Simulation summary

α-cristobalite SiO2(101) with 4.9 single silanols per nm², etch step (*O)3Si(OH) + H2O(g) + H2O(g) → (*O)2Si(OH)2 + *OH + H2O(g) (H2O breaking the Si-O back bond, with a second H2O as the proton's relay), 1.63 nm² cell by HSE06-D3(BJ)//r2SCAN+rVV10 (remark: not checked against measurements; a better way to the gas may need less) -> E_des(product) 0.34 eV
mono-Cl-terminated Si(100)-(2×1) (one Cl bonded to each dimer atom), etch step (*Si)GeCl3 + *Si-Cl → *Si-*Si + GeCl4(g), where the two that stay were already bonded before the step (GeCl4 leaving, with a neighbour's Cl; once the site has reacted with 2 Cl2; Ge in place of the reacting Si atom), surface area of 1.18 nm² per cell by rev-vdW-DF2//r2SCAN+rVV10 (remark: r2SCAN+rVV10 missed its lab check on desorption; a better way to the gas may need less; includes the strain of a crowded layer) -> E_des(product) 0.35 eV